Simulation summary

the gas-phase dissociation GaMe2Br⁺ → GaMe2 + Br⁺ by ωB97M-V//ωB97X-D3(BJ) (remark: not checked against measurements) -> fragmentation energy at 0 K 6.45 eV
gas-phase reaction ZrCl3I⁻ → ZrCl2I + Cl⁻ by ωB97M-V//ωB97X-D3(BJ) (remark: not checked against measurements) -> fragmentation energy at 0 K 3.12 eV
unimolecular decomposition of the isolated W(CO)(NH3) cation to W(CO) + NH3⁺ by ωB97M-V//ωB97X-D3(BJ) (remark: not checked against measurements; a ground state's spin is unsure) -> fragmentation energy at 0 K 5.92 eV
gas-phase dissociation dmap⁺ (rearranged) → (CH3)2NCH2CHO + CH3⁺, parent molecule: 1-dimethylamino-2-propoxyl radical by ωB97M-V//ωB97X-D3(BJ) (remark: not checked against measurements) -> fragmentation energy at 0 K 5.41 eV
gas-phase dissociation MoO(OMe)2⁺ → MoO(OMe) + OCH3⁺ (rearranged) by ωB97M-V//ωB97X-D3(BJ) (remark: not checked against measurements) -> fragmentation energy at 0 K 3.74 eV
reaction OsOCl2⁺(g) → OsCl2(g) + O⁺(g) by ωB97M-V//ωB97X-D3(BJ) (remark: not checked against measurements) -> fragmentation energy at 0 K 9.91 eV
gas-phase dissociation SiMe3I⁻ (in loosely held pieces) → SiMe3 + I⁻ by ωB97M-V//ωB97X-D3(BJ) (remark: not checked against measurements; the ion is at best metastable; a dipole-bound anion wouldn't show in this basis) -> fragmentation energy at 0 K 0.38 eV
the gas-phase dissociation AlBr3(C2H4)⁺ → AlBr3 + C2H4⁺ by ωB97M-V//ωB97X-D3(BJ) (remark: not checked against measurements) -> fragmentation energy at 0 K 1.13 eV
gas-phase Br-loss channel [HfOBr2]⁺ → [HfOBr]⁺ + Br by ωB97M-V//ωB97X-D3(BJ) (remark: not checked against measurements) -> fragmentation energy at 0 K 1.68 eV
the gas-phase dissociation Al(iPr)Cl⁻ → AlCl + iPr⁻ by ωB97M-V//ωB97X-D3(BJ) (remark: not checked against measurements) -> fragmentation energy at 0 K 2.83 eV
the gas-phase dissociation VOBr⁻ → VBr⁻ + O by ωB97M-V//ωB97X-D3(BJ) (remark: not checked against measurements; unsure, as CCSD(T) disagrees; a ground state's spin is unsure) -> fragmentation energy at 0 K 6.82 eV
removal of one neutral bromine atom from gaseous SFBr⁻ to leave SF⁻ by ωB97M-V//ωB97X-D3(BJ) (remark: not checked against measurements) -> fragmentation energy at 0 K 1.87 eV
gas-phase dissociation Si(CH2Ph)(OMe)3⁺ → Si(CH2Ph)(OMe)2⁺ + OCH3 by ωB97M-V//ωB97X-D3(BJ) (remark: not checked against measurements) -> fragmentation energy at 0 K 2.98 eV
gas-phase dissociation ZrMeF3⁻ → ZrMeF2 + F⁻ by ωB97M-V//ωB97X-D3(BJ) (remark: not checked against measurements) -> fragmentation energy at 0 K 3.86 eV
the gas-phase dissociation Ga(CH2tBu)Cl2⁺ → Ga(CH2tBu)Cl⁺ + Cl by ωB97M-V//ωB97X-D3(BJ) (remark: not checked against measurements) -> fragmentation energy at 0 K 1.44 eV
gas-phase dissociation MoCpF2⁺ → MoCpF⁺ + F by ωB97M-V//ωB97X-D3(BJ) (remark: not checked against measurements; a ground state's spin is unsure) -> fragmentation energy at 0 K 4.41 eV